Computed values

PrCuS₂ (P2₁/c, No. 14) / r²SCAN / average longitudinal optical (LO) phonon energy 32 meV
ω-Zr (P6/mmm) / r²SCAN / ρ_a(300 K) 42 uOhm cm / c-axis resistivity at 300 K 39 uOhm cm [experiment: Zr (P63/mmc): resistivity 41.7 μΩ cm (273 K); Zr (hcp, P63/mmc): resistivity 40 μΩ cm (293 K)]
CuCrHfS₄ (Imma, No. 74) / r²SCAN (remark: may be too low, without LO-TO splitting) / ω_max 397 cm^-1
hexagonal GeSb2Te4 (R-3m), Ge 3d5/2 core level / HSE06 / core-electron binding energy (CEBE) measured from the VB top 29.40 eV
LiGe₂N₃ (Cmc2₁, No. 36) / r²SCAN / ε_∞ 4.81 / ionic contribution to the dielectric constant 4.30 / RI 2.19 / birefringence δ 0.062 / normal-incidence reflectivity from ε_∞ 0.140 / α_el 8.87 Å³ per formula unit
Ag2SnGeS4 (Pmn21) / r²SCAN / Fröhlich α (electrons) 1.16 / electron polaron binding energy E_p 31 meV / m*_pol (electron) 0.85 m_0 / average longitudinal optical (LO) phonon energy 27 meV
CuAl₅Se₈ (C2, No. 5) / r²SCAN / conduction band edge slope dE_c/dT at 300 K with fixed lattice parameters -0.29 meV/K / fixed-lattice zero-point renormalisation of the conduction band edge -52 meV / CB edge energy shift ΔE_c at 300 K excluding lattice expansion -112 meV
SrTiO₃ (P4mm, No. 99) / r²SCAN (remark: has imaginary modes) / ε_∞ 5.53 / RI 2.35 / birefringence δ 0.038 / normal-incidence reflectivity from ε_∞ 0.163 / α_el 8.58 Å³ per formula unit / highest polar longitudinal optical phonon frequency 781 cm^-1 [experiment: SrTiO3 (Pm-3m): electronic permittivity 6.2 (square of refractive index), refractive index 2.41 (visible light); SrTiO3 (phase not stated): size of the birefringence 0.001 (single crystal, 99% 18O-substituted, ferroelectric, approximate low-temperature maximum, zero field, rotating analyzer)]